Task: estimate the DFT (PBEsol) result for NiAg₃O₆ (Cmmm) (at the lattice parameters of NiCu₃O₆).
Answer: D(E) averaged from about 0.2 eV below to about 0.2 eV above EF 0.677 states/eV per atom

Q: What does DFT (PBEsol) give for CaZnSi (P6₃/mmc) (-1.5% (0001) biaxial strain)?
A: The D(E) averaged from about 0.2 eV below to about 0.2 eV above EF is 0.279 states/eV per atom, the strain-induced change in total energy is 4.767 meV/atom and the direction-averaged in-plane stress σip (positive for tension) is -2.377 GPa.

Task: estimate the DFT (PBEsol) result for BaRu₂SiP (I4mm) (-3% [001] uniaxial strain, lateral dimensions fixed).
Answer: D(E) averaged from about 0.2 eV below to about 0.2 eV above EF 0.376 states/eV per atom, strain-induced change in total energy 4.147 meV/atom and uniaxial stress σ (positive in tension) -2.431 GPa

Q: What does DFT-LDA give for NiB₄ (R3̄m) (+1.6% biaxial strain in (0001), no Poisson relaxation)?
A: The D(E) averaged from about 0.2 eV below to about 0.2 eV above EF is 0.180 states/eV per atom, the strain-induced change in total energy is 6.105 meV/atom and the direction-averaged in-plane stress σip (positive for tension) is 8.420 GPa.

Task: estimate the DFT-LDA result for Mn3Co4Pt3 (P3m1) (remark: doubtful: the run may have ended in a false, metastable or unconverged electronic or spin state).
Answer: D(E) averaged from about 0.2 eV below to about 0.2 eV above EF 1.180 states/eV per atom, DOS spin polarization near EF -19.50 % and largest on-site spin moment 1.765 μB

Task: estimate the DFT-LDA result for VHfS2Se2 (P-3m1).
Answer: D(E) averaged from about 0.2 eV below to about 0.2 eV above EF 0.392 states/eV per atom, DOS spin polarization near EF 12.86 % and largest on-site spin moment 0.731 μB

Task: estimate the DFT-LDA result for Ba₂Au₅Sb₂P (P4̄m2) (remark: doubtful).
Answer: D(E) averaged from about 0.2 eV below to about 0.2 eV above EF 0.265 states/eV per atom

Q: What does PBEsol+SOC give for TaVGe (P6̄2m)?
A: The D(E) averaged from about 0.2 eV below to about 0.2 eV above EF is 0.752 states/eV per atom, the largest on-site spin moment is 0.909 μB and the maximum absolute local orbital moment is 0.016 μB.

Q: What does hybrid DFT (HSE06) give for Rh₅Pt (Cmmm)?
A: The D(E) averaged from about 0.2 eV below to about 0.2 eV above EF is 0.947 states/eV per atom, the polycrystalline shear modulus in the Voigt-Reuss-Hill approximation is 158.3 GPa, the E_VRH is 401.8 GPa, the Poisson's ratio from the Hill-averaged bulk and shear moduli is 0.269, the longitudinal sound speed in the polycrystalline material is 5.925 km/s and the shear sound speed (polycrystalline) is 3.330 km/s.

Task: estimate the DFT (PBEsol) result for Nb₄ReMo (Cmmm) (under 6 GPa pressure).
Answer: D(E) averaged from about 0.2 eV below to about 0.2 eV above EF 0.540 states/eV per atom

Q: What does SCAN+rVV10 give for NpAl₃ (Pm3̄m) (+4.5% [110] uniaxial strain, lateral dimensions fixed) (remark: not the ground state)?
A: The D(E) averaged from about 0.2 eV below to about 0.2 eV above EF is 2.195 states/eV per atom, the Fermi velocity averaged over the Fermi surface is 1.212 10⁵ m/s, the DOS spin polarization near EF is 77.47 %, the largest on-site spin moment is 3.860 μB, the strain-induced change in total energy is 19.51 meV/atom and the uniaxial stress σ (positive in tension) is 6.933 GPa.
Measurements on unstrained NpAl3 (AuCu3 type, Pm-3m) find an ordered moment of 1.2 μB (for Np, neutron diffraction or Mössbauer).

Q: What does WC give for MnCo₇ (Fm3̄m)?
A: The D(E) averaged from about 0.2 eV below to about 0.2 eV above EF is 1.463 states/eV per atom, the DOS spin polarization near EF is -17.93 % and the largest on-site spin moment is 1.913 μB.